{"formula": "CrNbO6Ti", "sg": "P-42_1m", "xc": "r2SCAN+U", "K_0 [GPa]": 229}